crystal; space group; method; result
K₂Tl₂CdCl₆; #12; r²SCAN+rVV10; "electron mass (at 7° from [101]) 0.45 m_e; electron mass (along b) 0.46 m_e; electron mass (at 9° from [10−1]) 1.3 m_e"
SbP₃Se₉; #9; r²SCAN+rVV10; "electron mass (at 5° from a) 0.85 m_e; electron mass (along b) 1.3 m_e; electron mass (at 5° from the normal to the ab plane) 2.3 m_e"
Ta₂Ir₂GaSb; #122; DFT (r2SCAN); "electron mass (in the ab plane) 0.29 m_e; electron mass (along c) 0.63 m_e"
Ca₂PbF₈; #12; DFT (r2SCAN); "electron mass (at 30° from the normal to the ab plane) 0.82 m_e; electron mass (along b) 0.99 m_e; electron mass (at 9° from [10−1]) 1.6 m_e"
silver tetraiodozincate (Ag₂ZnI₄); #121; r²SCAN+rVV10; "electron mass (in the ab plane) 0.26 m_e; electron mass (along c) 0.29 m_e"
Nd2Be2SiO7; P-421m; DFT (r2SCAN); "electron mass (in the ab plane) 0.81 m_e; electron mass (along c) 0.96 m_e"
C₂₄H₂₂O₁₂P₄Rb₂; #2; r²SCAN+rVV10; "electron mass (at 7° from a) 4.1 m_e; electron mass (at 10° from the normal to the ac plane) 21 m_e; electron mass (at 6° from the normal to the ab plane) 42 m_e"
(H₃O)(H₂)Cl·2H₂O; #9; r²SCAN+rVV10; "electron mass (at 21° from [101]) 0.89 m_e; electron mass (along b) 1.2 m_e; electron mass (at 2° from [10−1]) 1.3 m_e"
CaAgCoF₆; #9; r²SCAN+U; "electron mass (along b) 11 m_e; electron mass (along a) 33 m_e"
TlCaTmBr₆; #163; r²SCAN+rVV10; "electron mass (in the ab plane) 1.4 m_e; electron mass (along c) 0.94 m_e"
AgCuF₆; #148; DFT (r2SCAN); "electron mass (in the ab plane) 4.0 m_e; electron mass (along c) 1.5 m_e"
AgZn₃F₈; #8; DFT (r2SCAN); "electron mass (at 8° from [101]) 4.5 m_e; electron mass (along b) 6.4 m_e; electron mass (at 28° from [10−1]) 21 m_e"